Calculated properties

According to transition-state theory on r²SCAN+rVV10, the reaction O-H* + RuO4 → O-RuO3(OH)* at a full inhibitor layer of butyltrihydroxysilane (bound by Si(nBu)(OH)3 + H* → SiC4H11O2* + H2O; 2.8 per nm²), less one molecule per cell, on amorphous SiO₂ with 4.1×10¹⁴ OH/cm² (lateral cell area 1.45 nm², under 10 Pa of gas) (remark: not checked against measurements; one patch of a glass that a learned potential made; the slab has a lower form; with estimated vibrations) has a log10 of the prefactor of the reaction from the adsorbed state in s⁻¹ (250 °C) of 11.2 and a log10 of the rate constant of the reaction from the adsorbed state in s⁻¹ (250 °C) of 0.2. At the transition-state theory on r²SCAN+rVV10 level, the reaction Ta(NtBu)(NMe2)3 → Ta(NMe2)3* + NtBu* (Ta(NtBu)(NMe2)3 = (tert-butylimido)tris(dimethylamido)tantalum) on bare W(110) (1.13 nm² cell, gas at 10 Pa) (remark: this method missed its lab check on sticking probabilities; crowded by its periodic images; with estimated vibrations) shows a log10 of the prefactor of the reaction from the adsorbed state in s⁻¹ (250 °C) of 13.3 and a log10 of the rate constant of the reaction from the adsorbed state in s⁻¹ (250 °C) of 5.6. According to transition-state theory on r²SCAN+rVV10, the reaction [C4H9S]* + SiH3(NiPr2) → NiPr2* + [C4H9S]SiH3 (SiH3(NiPr2) = (diisopropylamino)silane) at a full inhibitor layer of butanethiol (bound by BuSH → C4H9S* + ½ H2; 5.7 per nm²), less one molecule per cell, on pristine Ru(0001) (lateral cell area 1.57 nm², under 10 Pa of gas) (remark: not checked against measurements; from a constrained structure, not a true saddle; with estimated vibrations) has a log10 of the prefactor of the reaction from the adsorbed state in s⁻¹ (250 °C) of 12.7 and a log10 of the rate constant of the reaction from the adsorbed state in s⁻¹ (250 °C) of -20.6. At the transition-state theory on r²SCAN+rVV10 level, the reaction [C5H7N2]* + Ru(tmm)(CO)3 → [C5H7N2]Ru(tmm)(CO)2* + CO (Ru(tmm)(CO)3 = tricarbonyl(trimethylenemethane)ruthenium) at a full inhibitor layer of 1,3-dimethylimidazol-2-ylidene (bound by IMe → C5H7N2* + ½ H2; 3.4 per nm²), less one molecule per cell, on bare Cu(111) (1.48 nm² cell, gas at 10 Pa) (remark: not checked against measurements; from a constrained structure, not a true saddle; with estimated vibrations) shows a log10 of the prefactor of the reaction from the adsorbed state in s⁻¹ (250 °C) of 13.0 and a log10 of the rate constant of the reaction from the adsorbed state in s⁻¹ (250 °C) of -17.3. At the transition-state theory on r²SCAN+rVV10 level, the reaction [C4H12NSi]* + Ru(tmm)(CO)3 → [C4H12NSi]Ru(tmm)(CO)2* + CO (Ru(tmm)(CO)3 = tricarbonyl(trimethylenemethane)ruthenium) at a full inhibitor layer of bis(dimethylamino)dimethylsilane (bound by SiMe2(NMe2)2 + H* → SiC4H12N* + C2H7N; 1.4 per nm²) on OH-covered Cu₂O(100) (5.6 bridging OH per nm²), a model for native Cu oxide (lateral cell area 1.43 nm², under 10 Pa of gas) (remark: not checked against measurements; an unconfirmed saddle; with estimated vibrations) shows a log10 of the prefactor of the reaction from the adsorbed state in s⁻¹ (250 °C) of 12.3 and a log10 of the rate constant of the reaction from the adsorbed state in s⁻¹ (250 °C) of -8.9. At the transition-state theory on r²SCAN+rVV10 level, the reaction OH* + APTES → C9H22NO3Si* + H2O (APTES = (3-aminopropyl)triethoxysilane) on amorphous Al2O3 with 7.2 OH per nm² (1.11 nm² cell, gas at 10 Pa) (remark: this method missed its lab check on sticking probabilities; a lower path may exist; crowded by its periodic images; one patch of a glass that a learned potential made; the slab has a lower form; with estimated vibrations) shows a log10 of the prefactor of the reaction from the adsorbed state in s⁻¹ (250 °C) of 11.9 and a log10 of the rate constant of the reaction from the adsorbed state in s⁻¹ (250 °C) of -2.8. According to transition-state theory on r²SCAN+rVV10, the reaction Ru(EtCp)(dmpd) → Ru(EtCp)* + dmpd* (Ru(EtCp)(dmpd) = (2,4-dimethylpentadienyl)(ethylcyclopentadienyl)ruthenium) at a full inhibitor layer of pyridine (bound by pyridine → C5H4N* + ½ H2; 4.5 per nm²) on clean TiN(100) (lateral cell area 1.78 nm², under 10 Pa of gas) (remark: not checked against measurements; from a constrained structure, not a true saddle; its electronic state is in doubt; with estimated vibrations) has a log10 of the prefactor of the reaction from the adsorbed state in s⁻¹ (250 °C) of 13.6 and a log10 of the rate constant of the reaction from the adsorbed state in s⁻¹ (250 °C) of -71.7. According to transition-state theory on r²SCAN+rVV10, the reaction Si-H* + SiH3Cl → Si-SiH2Cl* + H2 on Si(110) covered by a monolayer of hydrogen (one atom bound to each uppermost Si) (lateral cell area 1.25 nm², under 10 Pa of gas) (remark: this method missed its lab check on sticking probabilities; with estimated vibrations) has a log10 of the prefactor of the reaction from the adsorbed state in s⁻¹ (250 °C) of 11.7 and a log10 of the rate constant of the reaction from the adsorbed state in s⁻¹ (250 °C) of -8.4. At the transition-state theory on r²SCAN+rVV10 level, the reaction N-H* + SiH3(NSi2H6) → N-SiH3* + disilazane on amorphous Si₃N₄, surface groups: 4.3 NH₂/nm² + 4.3 NH/nm² (lateral cell area 1.16 nm², under 10 Pa of gas) (remark: this method missed its lab check on sticking probabilities; its edge-sharing tetrahedra may be unusually reactive; one patch of a glass that a learned potential made; the slab has a lower form; with estimated vibrations) shows a log10 of the prefactor of the reaction from the adsorbed state in s⁻¹ (250 °C) of 12.1 and a log10 of the rate constant of the reaction from the adsorbed state in s⁻¹ (250 °C) of 3.0. At the transition-state theory on r²SCAN+rVV10 level, the reaction O-H* + MoCl5 → O-MoCl4* + HCl at a full inhibitor layer of (dimethylamino)trimethylsilane (bound by SiMe3(NMe2) + H* → SiC3H9* + C2H7N; 3.9 per nm²) on amorphous Ta₂O₅ with 4.7×10¹⁴ OH/cm² (lateral cell area 1.27 nm², under 10 Pa of gas) (remark: not checked against measurements; a surface atom is drawn up, over an unknown barrier; from a constrained structure, not a true saddle; one patch of a glass that a learned potential made; the slab has a lower form; with estimated vibrations) shows a log10 of the prefactor of the reaction from the adsorbed state in s⁻¹ (400 °C) of 12.4 and a log10 of the rate constant of the reaction from the adsorbed state in s⁻¹ (400 °C) of -18.5. At the transition-state theory on r²SCAN+rVV10 level, the reaction CoCp2 → Co(C5H5)* + C5H5* (CoCp2 = bis(cyclopentadienyl)cobalt) at a full inhibitor layer of bis(dimethylamino)dimethylsilane (bound by SiMe2(NMe2)2 → SiC6H17N2* + ½ H2; 0.7 per nm²) on pristine Co(0001) (lateral cell area 1.47 nm², under 10 Pa of gas) (remark: not checked against measurements; from a constrained structure, not a true saddle; the inhibitors move aside, over an unknown barrier; with estimated vibrations) shows a log10 of the prefactor of the reaction from the adsorbed state in s⁻¹ (250 °C) of 11.2 and a log10 of the rate constant of the reaction from the adsorbed state in s⁻¹ (250 °C) of 3.9. According to transition-state theory on r²SCAN+rVV10, the reaction [C4H9O3P]H* + Mo(NtBu)2(NMe2)2 → [C4H9O3P]Mo(NtBu)2(NMe2)* + HNMe2 (Mo(NtBu)2(NMe2)2 = bis(tert-butylimido)bis(dimethylamido)molybdenum) at a full inhibitor layer of butylphosphonic acid (bound by BuPO3H2 → PC4H10O3* + ½ H2; 5.9 per nm²) on pristine Mo(110) (lateral cell area 1.54 nm², under 10 Pa of gas) (remark: not checked against measurements; from a constrained structure, not a true saddle; with estimated vibrations) has a log10 of the prefactor of the reaction from the adsorbed state in s⁻¹ (250 °C) of 9.5 and a log10 of the rate constant of the reaction from the adsorbed state in s⁻¹ (250 °C) of -50.3.